Calculated properties

crystal & method & breaking Al-H bond distance at the TS [Å] & absolute value of the transition-state imaginary frequency, frozen slab [cm⁻¹] & q$_{Bader}$(ads) at the TS [e] & zero-point vibrational energy correction to the forward reaction barrier [eV] \\
\hline
the reaction AlH3Cl* → AlH2Cl* + H* on W(110) & rev-vdW-DF2 & 1.93 & 284 & -0.43 & -0.05 \\